Calculated properties

K3NaAg2SbBi (Pm), Pm ordering, 48% unlike pairs; HSE06; volume: 33.8 Å³ per atom
TaAsS (P4/nmm); PBEsol; formation energy: -0.31 eV per atom